Simulation summary

We ran WC on TaZn8(100) (#139) (film 12.3 angstroms in thickness) (remark: doubtful: it includes the strain energy of another functional's geometry) and found that its E_surf is 1.46 J m⁻².
We ran r2SCAN on a Bi dopant on a Zr site in a sheet of ZrNbSe4 (1 in every 6 substituted) and found that its lattice constant a is 3.678 Å, its lattice constant b is 6.491 Å, its vertical distance between the top and bottom atoms is 3.287 Å, its mean distance between the dopant and its 6 nearest neighbours is 2.848 Å and its relative change in area per atom is 3.237 %.
When a neutral vacant Co site in HfCoAl5 (#123) (28-site supercell, all Δμ = 0 relative to the elemental phases) is calculated with PBEsol, the formation energy is 2.29 eV.
When Au3InSbBi(010) (#11) (film 4.1 angstroms in thickness) is calculated with PBEsol, the E_surf is 0.51 J m⁻².
Measurements on YbMn2Ge2 (I4/mmm) find a = 4.067, c = 10.871 Å (CeAl2Ga2 type). We ran PBEsol on YbMn2Ge2 (#139) and found that its lattice constant a is 3.875 Å and its unit-cell parameter c is 10.72 Å.
We ran r2SCAN on an In dopant on a Zn site in ZnTiNb2O8 (#3) (1 in every 4 substituted) and found that its total spin moment per cell is 1 μB and its maximum local spin moment is 0.140 μB.
We ran r2SCAN on Rh3Cu (#166) and found that its density of states within about 0.2 eV of the Fermi energy is 1.106 states/eV per atom and its average Fermi velocity is 4.457 10⁵ m/s.
When a Zn dopant on a Hg site in Pd5HgP (#123) (1 in every 4 substituted) is calculated with HSE06 (remark: doubtful: it includes the strain energy of another functional's geometry), the substitutional energy is -0.68 eV.
When Ti3Rh4Au(10-10) (#166) (film 3.8 angstroms in thickness) is calculated with WC, the density of states within about 0.2 eV of the Fermi energy is 0.786 states/eV per atom.
When neutral interstitial N in Zr4Mo4CN7 (#6) (32 atoms/cell) is calculated with HSE06, the density of states within about 0.4 eV of the Fermi energy is 0.240 states/eV per atom.
When the (10-11) surface of MnFe6Ge6 (P6/mmm) (11.3 Å film) is calculated with PBEsol, the E_vac − EF is 4.68 eV.
We ran LDA on a neutral vacant Se site (site 4 of 5) in a sheet of TiSn4S5Se5 (30-site supercell, all Δμ = 0 relative to the elemental phases) (remark: doubtful: it includes the strain energy of another functional's geometry) and found that its formation energy is 1.28 eV.
We ran HSE06 on a neutral vacant O site (site 5 of 5) in ordered Hf0.5Zr0.5O2 (#109) (48 atoms/cell) (remark: doubtful: the result may have an error that comes from the set-up or the analysis) and found that its average outward displacement of the defect's nearest neighbors is -0.065 Å.
We ran r2SCAN on a neutral vacant Hf site in Co6Hf2ZrSi6 (#12) (30-site supercell, all Δμ = 0 relative to the elemental phases) and found that its formation energy is 4.06 eV.
We ran PBEsol on neutral interstitial Se in spinel MgIn2Se4 (28-site supercell, all Δμ = 0 relative to the elemental phases) and found that its formation energy is 1.17 eV.
When Sn3SiGe2N8 (#8) is calculated with HSE06, the mean Ge–neighbor distance (4 nearest neighbors) is 1.972 Å and the mean Si–neighbor distance (4 nearest neighbors) is 1.929 Å.
We ran PBEsol on TaSnSe2(11-20) (#187) (film 8.5 angstroms in thickness) and found that its E_vac − EF is 4.22 eV.
We ran PBEsol on neutral interstitial La in SrLa3Al8 (#8) (36 atoms/cell) and found that its density of states within about 0.4 eV of the Fermi energy is 0.553 states/eV per atom.
We ran PBEsol on ordered CdSe0.8Te0.2(100) (#82) (film 19.5 angstroms in thickness) and found that its valence band maximum below the vacuum level is 5.53 eV.
We ran PBEsol on Hf4NbN4 (#87) and found that its density of states within about 0.2 eV of the Fermi energy is 0.324 states/eV per atom, its GH is 149.9 GPa, its aggregate Young's modulus Y (VRH) is 376.1 GPa, its C11 is 487.6 GPa, its C12 is 179.4 GPa and its C13 is 111.8 GPa.
When a P dopant on a Si site in Ga2SiTe (#122) (1 in every 8 substituted) is calculated with HSE06, the calculated maximum gap around the Fermi energy is 1.251 eV and the calculated ε(lowest unoccupied) − ε(highest occupied) is 0.000 eV.
We ran r2SCAN on HfNb2WN4(11-20) (#187) (film 4.5 angstroms in thickness) and found that its nearest-neighbor distance averaged over all atoms is 1.999 Å, its film thickness measured between the outermost atomic centers is 3.151 Å and its minimum atomic pair distance r_min is 1.892 Å.
We ran r2SCAN+SOC on Sn substituting for Hf (site 1 of 2) in HfZrTiN3 (P-6m2) (1 in 8) and found that its density of states within about 0.4 eV of the Fermi energy is 0.303 states/eV per atom.
When ZrSn3SSe7 (P1) is calculated with HISS, the calculated maximum gap around the Fermi energy is 0.382 eV and the calculated ε(lowest unoccupied) − ε(highest occupied) is 0.382 eV.
We ran HSE06 on KNa2BiBr6 (R3) and found that its calculated maximum gap around the Fermi energy is 4.523 eV and its calculated ε(lowest unoccupied) − ε(highest occupied) is 4.523 eV.
When AgAuCu4I4Br4 (#44) is calculated with BLYP (remark: doubtful: it includes the strain energy of another functional's geometry), the enthalpy of mixing ΔH_mix from the Cmm2 end members AgCu2I2Br2 and AuCu2I2Br2 is -0.509 meV per atom.
We ran HISS on La5CoAu2(100) (#55) (film 13.5 angstroms in thickness) and found that its calculated bandgap energy is 0.00 eV.
When a neutral vacant Br site (site 1 of 2) in WCl2Br2 (#71) (30 atoms/cell) is calculated with B3LYP, the calculated ε(lowest unoccupied) − ε(highest occupied) is 0.000 eV.
We ran r2SCAN on a neutral H interstitial in Ti5Ru6Al (Immm) (24-atom cell) and found that its largest displacement magnitude among host-lattice atoms is 0.082 Å.
We ran rVV10 on LaPtI (#164) and found that its C13 is 22.88 GPa, its C33 is 39.40 GPa, its C44 is 11.80 GPa and its polycrystalline Poisson's ratio ν (Hill average) is 0.344.
When Au substituting for Ni in Ni2In3 (P-3m1) (1 in 12) is calculated with MACE-MPA-0 (machine-learned potential), the substitutional energy is 0.28 eV.
When a W dopant on a Ta site (site 2 of 2) in TaSi2C3 (#8) (1 in every 6 substituted) is calculated with LDA, the density of states within about 0.4 eV of the Fermi energy is 0.265 states/eV per atom.